Computed values

Ge2Bi2Se5, sheet by HSE06 → E_vac − E_CBM 4.83 eV
Cd2HgO3 (Imm2), (010) facet, 10.8-Å-thick slab by HLE17 → E_vac − E_CBM 6.21 eV
ZrTiSnS6, isolated sheet by HSEsol → E_vac − E_CBM 5.79 eV
Rb2ZrCl4Br2 (C2/m), (010) surface, 3.6 Å film by r2SCAN → E_vac − E_CBM 3.37 eV
HgSbP (P3m1), (11-20) surface, 9.6 Å film by PBEsol+D3 → E_vac − E_CBM 4.23 eV
ScHfTaO6 (P42nm), (100) facet, 9.6-Å-thick slab by PBEsol → E_vac − E_CBM 4.15 eV
H4Al2Si2O9 (P1), sheet, 2 layers by r2SCAN (remark: doubtful) → E_vac − E_CBM 6.09 eV
Ag2PdO2 (C2/m), (110) facet, 11.3-Å-thick slab by LDA → E_vac − E_CBM 5.60 eV
RbZnP (P63/mmc), (11-20) facet, 4.1-Å-thick slab by optPBE-vdW → E_vac − E_CBM 2.02 eV
BaCuBiSe3 (P21/m), (010) facet, 10.4-Å-thick slab by N12 → E_vac − E_CBM 2.98 eV
RbO3 (P21/c), (010) surface, 11.3 Å film by HSE06 (remark: doubtful: this k-mesh is coarse for a metal) → E_vac − E_CBM 4.04 eV
MnNiS4, As-for-S substitution (As_S) (next to 1 Mn and 2 Ni) in a sheet, site fraction 1/24 by HSE06 (remark: doubtful) → E_vac − E_CBM 5.78 eV